Simulation summary

Within r2SCAN+rVV10, acetylacetone (enol) adsorbed on AlN(0001), with three F for every four top Al atoms (non-dissociative adsorption, θ = 1.00 nm⁻²) (remark: the slab has an unscreened polarization field; a bond of the surface opens) is found to have a net QTAIM charge of the adsorbate of 0.02 e and an adsorption-induced vacuum level shift of -0.65 eV.